Simulation summary

Within r2SCAN+rVV10, the (100) Ag₂CdSnSe₂S₂ surface in C2 is found to have an IP of 5.44 eV.
Within DFT-r2SCAN, the (010) surface of Sc3GeTe2 in Fddd is found to have a surface energy per unit area of 0.56 J/m².